4H-silicon carbide, B–S complex (B_{Si}–S_{C}) by DFT-r2SCAN => pair binding energy (positive means attraction) for B_{Si}[-1] + S_{C}[+2] -> (B_{Si}-S_{C})[+1] 2.19 eV, pair binding energy (positive means attraction) for B_{Si}[-1] + S_{C}[+1] -> (B_{Si}-S_{C})[0] 1.70 eV
(110) Zn4P6N12S surface in I-43m, outermost layer a half-occupied layer of P, subsurface 2 N by DFT-r2SCAN => calculated surface bandgap Eg 1.53 eV
(100) HoCu4In surface in F-43m, outermost layer Ho, subsurface 2 Cu by DFT-r2SCAN => electron work function 3.04 eV
(001) Sr2Pt3AuSi4 surface in P-4m2, outermost layer a half-occupied layer of Sr, subsurface Pt by DFT-r2SCAN => electron work function 2.02 eV
CuCrSnS4 in Imma, (001) surface, ending in Cu over Cr2S4, from the bulk band edges by DFT-HSE06 => valence band maximum below the vacuum level 5.97 eV
CuCrO2 (cuprous chromite) in P63/mmc by r2SCAN+U => shortest Cu–O bond length 1.84 angstrom, shortest Cr–O bond length 1.99 angstrom
BaSe2 in C2/c, N on Se's site, in the growth that favours it most by r2SCAN+rVV10 with HSE06 band edges => formation energy for EF in the middle of the band gap 4.12 eV
CaH2P2O7 (calcium dihydrogen diphosphate) in C2/c, self-trapped hole by DFT-r2SCAN => trapping energy E_trap 1.43 eV, height of the level above the top of the valence band 3.19 eV, lattice distortion energy 1.76 eV, migration barrier 0.64 eV